DFT results

r2SCAN meta-GGA run on PbYBi10OSe8 in Cm, (001) facet finished: r2SCAN E_ads(H2O, molecular) = -0.99 eV
HSE06 hybrid DFT run on AgAuAl2O4 in P-6m2 finished: calculated energy gap = 1.5 eV